DFT results

Within r2SCAN, DyNi2Ge2 (I4/mmm) is found to have an occupation n_4p per Ge atom of 3.1 and a Ge 4p-band center vs. E_F (occupied states) of -3.64 eV.

YSc3Ir2 (Pmc2_1) was studied in r2SCAN, where its occupation n_4d per Y atom equals 2.1, its Y 4d-band center vs. E_F (occupied states) equals -2.30 eV, its occupation n_3d per Sc atom equals 1.8, its Sc 3d-band center vs. E_F (occupied states) equals -2.14 eV, its occupation n_5d per Ir atom equals 8.2 and its Ir 5d-band center vs. E_F (occupied states) equals -2.84 eV.

CmRuCu (Imma) was studied in r2SCAN, where its occupation n_3d per Cu atom equals 9.7 and its Cu 3d-band center vs. E_F (occupied states) equals -3.23 eV.

Rb2LaYS4 (P2/m) was studied in r²SCAN+rVV10, where its occupation n_4p per Rb atom equals 6.0, its VBM-referenced center of mass of the occupied Rb 4p partial DOS equals -9.95 eV, its occupation n_5d per La atom equals 1.7, its occupation n_4f per La atom equals 0.2, its VBM-referenced center of mass of the occupied La 4f partial DOS equals -0.69 eV and its occupation n_4d per Y atom equals 1.7.

Cs3AgPo (P63/m) was studied in r²SCAN+rVV10, where its occupation n_5p per Cs atom equals 6.0, its Cs 5p-band center vs. E_F (occupied states) equals -10.88 eV, its occupation n_4d per Ag atom equals 9.9, its Ag 4d-band center vs. E_F (occupied states) equals -4.81 eV, its occupation n_6p per Po atom equals 5.3 and its Po 6p-band center vs. E_F (occupied states) equals -2.51 eV.

Within r2SCAN, dititanium monoxide (Cmcm) is found to have an occupation n_3d per Ti atom of 2.8, a Ti 3d-band center vs. E_F (occupied states) of -2.09 eV, an occupation n_2p per O atom of 5.0 and an O 2p-band center vs. E_F (occupied states) of -7.49 eV.

Ag4Au3Sn2 (C2/m) was studied in r2SCAN, where its occupation n_4d per Ag atom equals 9.8, its Ag 4d-band center vs. E_F (occupied states) equals -4.99 eV, its occupation n_5d per Au atom equals 9.7, its Au 5d-band center vs. E_F (occupied states) equals -4.73 eV, its occupation n_5s per Sn atom equals 1.7 and its Sn 5s-band center vs. E_F (occupied states) equals -7.43 eV.

Within r2SCAN, Au5Ga2Sb2 (P-1) is found to have an occupation n_5d per Au atom of 9.6, an Au 5d-band center vs. E_F (occupied states) of -4.91 eV, an occupation n_4s per Ga atom of 1.5, a Ga 4s-band center vs. E_F (occupied states) of -6.23 eV, an occupation n_4p per Ga atom of 2.1 and a Ga 4p-band center vs. E_F (occupied states) of -4.12 eV.

La2CrO5 (Pnma) was studied in r²SCAN+U, where its occupation n_2p per O atom equals 4.8 and its VBM-referenced center of mass of the occupied O 2p partial DOS equals -2.92 eV.

Mg3Ga2Al2 (Immm) was studied in r2SCAN, where its occupation n_4s per Ga atom equals 1.4, its Ga 4s-band center vs. E_F (occupied states) equals -6.17 eV, its occupation n_4p per Ga atom equals 2.8, its Ga 4p-band center vs. E_F (occupied states) equals -3.20 eV, its occupation n_3p per Al atom equals 2.5 and its Al 3p-band center vs. E_F (occupied states) equals -3.68 eV.

Ag2ICl2 (Immm) was studied in r²SCAN+rVV10, where its occupation n_4d per Ag atom equals 9.7, its Ag 4d-band center vs. E_F (occupied states) equals -3.19 eV, its occupation n_5p per I atom equals 5.2, its I 5p-band center vs. E_F (occupied states) equals -2.64 eV, its occupation n_3p per Cl atom equals 5.6 and its Cl 3p-band center vs. E_F (occupied states) equals -2.89 eV.

Mg3Cu2AgIn3 (P-62m) was studied in r2SCAN, where its occupation n_5p per In atom equals 2.9 and its In 5p-band center vs. E_F (occupied states) equals -3.20 eV.